Task: estimate the ωB97M-V//ωB97X-D3(BJ) result for the gas-phase addition RuO4 + H2 → RuO2(OH)2 (remark: not checked against measurements).
Answer: activation enthalpy at 298 K relative to the separated reactants on the singlet surface 53.8 kJ/mol